Computed values

SnO (Pca21), at 2 GPa by HISS => theoretical Eg (direct) 3.059 eV; vs measured: SnO (P4/nmm) at ambient pressure: smallest direct gap 2.27 eV